First-principles data

compound, space group, system, method, surface energy per unit area [J m⁻²]
K₂CuNbSe₄(010) slab, No. 70, 6.7 Å thick film, r²SCAN, 0.20